First-principles data

According to rev-vdW-DF2, titanium triselenide in P2₁/m, No. 11 has a DOS within ~0.4 eV of EF of 0.255 states/eV per atom.
At the r²SCAN+SOC level, Nb substituting for Sc (site 2 of 3) in Sc5Ru4Rh in P4/mmm (1 in 20) shows a DOS within ~0.4 eV of EF of 0.660 states/eV per atom.
According to SOGGA, neutral v_{Ba} (15-fold site) in Ba₃Ga₂ in P4/mbm, No. 127 (40-atom supercell) has a DOS within ~0.4 eV of EF of 1.241 states/eV per atom.
At the DFT-PBEsol level, Y₂Fe₃Si in P6₃/mmc, No. 194 shows a DOS within ~0.4 eV of EF of 0.876 states/eV per atom, a spin polarization P close to the Fermi level of -20.80 % and a maximum spin magnetic moment on a single atom of 1.586 μ_B.
According to SOGGA, neutral Hᵢ in Zr₂IrNi₃Si₄ in P4̄m2, No. 115 (40-atom supercell) has a DOS within ~0.4 eV of EF of 0.425 states/eV per atom.
At the HSEsol level, V substituting for Ti (8-fold site) in Ti5Ge3 in P63/mcm (1 in 20) shows a DOS within ~0.4 eV of EF of 0.420 states/eV per atom.
According to DFT-HSE06, neutral v_{Hf} in HfPtPd₂ in Cmcm, No. 63 (32-atom supercell) (remark: doubtful: the average over energy may be far from the value at the Fermi level itself, and can even change the other way) has a DOS within ~0.4 eV of EF of 0.249 states/eV per atom.
At the WC level, a sheet of VTaCSe2 shows a DOS within ~0.4 eV of EF of 0.290 states/eV per atom.
At the DFT-r2SCAN level, neutral Bᵢ in Sc₆ZnIn in P4/mmm, No. 123 (32-atom supercell) (remark: doubtful: the cell, or its vacuum, may be too small for this result) shows a DOS within ~0.4 eV of EF of 1.088 states/eV per atom.
At the GFN1-xTB (tight binding) level, a neutral Si vacancy (site 3 of 9) in SnGe4Si9 in R3m (42-atom cell) (remark: doubtful: a label or description may not fit the structure that was computed) shows a DOS within ~0.4 eV of EF of 0.219 states/eV per atom.
At the DFT (LDA) level, neutral Co_{Si} in TiCoSi in P4/nmm, No. 129 (24-atom supercell) shows a DOS within ~0.4 eV of EF of 0.856 states/eV per atom.
According to rVV10, Re_{Zr} in CdI2-type zirconium ditelluride (1 of 9 replaced) has a DOS within ~0.4 eV of EF of 0.420 states/eV per atom, a spin polarization P close to the Fermi level of -5.63 % and a maximum spin magnetic moment on a single atom of 1.119 μ_B.
According to r²SCAN+SOC, neutral v_{Sn} (site 1 of 3) in Ca₂RhIr₃Sn₄ in P4̄m2, No. 115 (30-atom supercell) has a DOS within ~0.4 eV of EF of 0.468 states/eV per atom.
According to HSEsol, neutral v_{Ge} (site 8 of 8) in SnGe₄ in Cm, No. 8 (30-atom supercell) has a DOS within ~0.4 eV of EF of 0.182 states/eV per atom.
According to DFT-HSE06, neutral v_{Cu} (6-fold site) in Y₃Cu₉Al₂ in C2/m, No. 12 (28-atom supercell) has a DOS within ~0.4 eV of EF of 0.423 states/eV per atom.
According to DFT-PBEsol, neutral v_{Cr} in SrCr₂As₂ in I4/mmm, No. 139 (25-atom supercell) (remark: not the ground state) has a DOS within ~0.4 eV of EF of 0.833 states/eV per atom, a spin polarization P close to the Fermi level of 10.32 %, a net magnetic moment of the simulation cell (spin only) of 17.25 μ_B and a maximum spin magnetic moment on a single atom of 2.074 μ_B.
At the DFT-r2SCAN level, neutral Ti_{Mo} (next to 6 Mo and 2 Ti) in TiMo₈ in I4/mmm, No. 139 (27-atom supercell) shows a DOS within ~0.4 eV of EF of 0.582 states/eV per atom.
At the DFT-PBEsol level, Sc_{Hf} in SrHfPt in P4/nmm, No. 129 (1 of 8 replaced) shows a DOS within ~0.4 eV of EF of 0.917 states/eV per atom.
According to r²SCAN+rVV10, Ni₄Ag₃In₃ in P3̄m1, No. 164 has a DOS within ~0.4 eV of EF of 0.546 states/eV per atom.
At the DFT-HSE06 level, a neutral Ta-on-Nb antisite (site 2 of 2) in VTaNbC3 in P3m1 (48-atom cell) (remark: doubtful: the cell may not be fully relaxed) shows a DOS within ~0.4 eV of EF of 0.323 states/eV per atom.
At the DFT-r2SCAN level, neutral Laᵢ in BaLaBi in I4/mmm, No. 139 (30-atom supercell) shows a DOS within ~0.4 eV of EF of 1.004 states/eV per atom.
At the DFT-r2SCAN level, Ti_{Sc} in Mg₉LaSc₂ in C2/m, No. 12 (1 of 6 replaced) shows a DOS within ~0.4 eV of EF of 0.739 states/eV per atom, a spin polarization P close to the Fermi level of 7.04 %, a net magnetic moment of the simulation cell (spin only) of 4.371 μ_B and a maximum spin magnetic moment on a single atom of 1.998 μ_B.
According to r²SCAN+SOC, Bi_{Hf} in Co₂HfSi₂ in I4/mmm, No. 139 (1 of 5 replaced) has a DOS within ~0.4 eV of EF of 0.517 states/eV per atom.
At the optB88-vdW level, Sn substituting for Sb in Hf3Sb in P1 (1 in 8) shows a DOS within ~0.4 eV of EF of 0.671 states/eV per atom.